First-principles data

Within r²SCAN+rVV10 shifted to the HSE06 gap, Rb3LaNp2Te6 (C2/m) is found to have a calculated absorption threshold measured from the band-gap energy of 0.42 eV, a direct absorption edge (α = 10 μm⁻¹) of 2.34 eV, a direct-transition absorption coefficient α(589 nm) of 2.6 per μm and a η$_{max}$ of an ideal 0.5 μm thick solar cell (direct transitions only) of 16.1 %.